DFT results

crystal; space group; functional; electron effective mass [electron masses]
Sc₃In₂N₅; C2/m; r2SCAN; 0.52
LuMoN3; Cmcm; r2SCAN; 0.85